We ran r2SCAN on an YMgCo2Ni2(100) slab (space group Imm2, No. 44) and found that its work function is 3.66 eV.
When Bi3AsTe6 (space group R3m, No. 160) is calculated with HSE06+D3, the formation energy is -0.18 eV per atom.
We ran AMSET without the carriers' screening of phonons (r2SCAN's bands fitted to HSE06's, with spin-orbit coupling) on chalcopyrite copper gallium telluride (space group I-42d, No. 122) (temperature: 600, bands: hse06, carriers: holes, doping: 19) and found that its mobility of holes at 600 K by AMSET is 112 cm²/(V s), its mobility of holes at 600 K by AMSET along the second-best axis is 110 cm²/(V s), its share of polar phonons in the pure crystal's scattering of holes at 600 K is 89 %, its rate at which polar phonons scatter holes in the pure crystal at 600 K is 31.7 per ps, its mobility with 10¹⁹ holes per cm³ at 600 K by AMSET is 80 cm²/(V s) and its conductivity with 10¹⁹ holes per cm³ at 600 K by AMSET is 127 S/cm.
We ran Boltzmann equation in r2SCAN+rVV10, with Zn's mass set to 24.3 on Mg4ZnS5 (space group R3m, No. 160) (temperature: 300, grain: 20, mass of: Zn, mass: 24.3) and found that its mean lattice thermal conductivity at 300 K by the Boltzmann equation in r2SCAN, with one element's mass changed is 27.37 W/(m K), its lattice thermal conductivity in its best direction at 300 K by the Boltzmann equation in r2SCAN, with one element's mass changed is 29.31 W/(m K), its lattice thermal conductivity in its worst direction at 300 K by the Boltzmann equation in r2SCAN, with one element's mass changed is 23.47 W/(m K), its ratio of the best direction's lattice thermal conductivity to the worst's at 300 K by the Boltzmann equation in r2SCAN, with one element's mass changed is 1.25, its mean lattice thermal conductivity with one isotope of each element at 300 K by the Boltzmann equation in r2SCAN, with one element's mass changed is 28.59 W/(m K) and its mean width of the phonons, as a share of their frequency, at 300 K by the Boltzmann equation in r2SCAN, with one element's mass changed is 0.77 %.